Calculated properties

Crystal  Symmetry  Case  Method  Remark  Result
GeSi6C  R3m  under uniaxial strain of +2.4% in the [1-100] direction, other dimensions fixed  r2SCAN+SOC  -  mean density of states in a window of roughly ±0.2 eV centred on E_F 0.037 states/eV per atom
SrO4Br2  Ccce  on the lattice of SrO4Cl2  r2SCAN+D3(BJ)  -  frequency of the lowest Γ-point optical mode (negative values denote imaginary frequencies) 74.87 cm^-1
Cd2SnPbGe2P2As2  P1  +0.8% biaxial strain in the (100) plane  MACE-MPA-0 (machine-learned potential)  -  elastic strain energy 0.469 meV atom⁻¹; average of the two in-plane principal stresses (tension taken as positive) 0.363 GPa
Ca3Cu2Zn2P4  P-3m1  [0001] axis strained uniaxially by -4.5%  WC  without LO-TO splitting  highest optical phonon frequency at Γ 336 cm^-1
In6NP4As  R3  ε_biax = +2% in the (0001) plane, all other strains zero  SevenNet-l3i5+D3(BJ) (machine-learned potential)  without LO-TO splitting  highest optical phonon frequency at Γ 374 cm^-1
Sc2PSb  P4/mmm  -  DFT (PBEsol)  -  frequency of the lowest Γ-point optical mode (negative values denote imaginary frequencies) 90.56 cm^-1
PdAgC2  R-3m  -  DFT (r2SCAN)  -  enthalpy of formation 1.68 eV/atom
WVS2Se2  P-6m2  -  DFT (LDA)  -  mean density of states in a window of roughly ±0.2 eV centred on E_F 0.522 states/eV per atom; maximum atom-resolved spin moment 0.020 μB; near-E_F spin polarization -2.37 %